Simulation summary

Crystal; Symmetry; Case; Method; Atomic volume [Å³/atom]
Ir2ScCu3O6; P63/mcm; -; r2SCAN; 12.1
PtRh2Se5; P-1; no spin; r²SCAN+rVV10; 19.5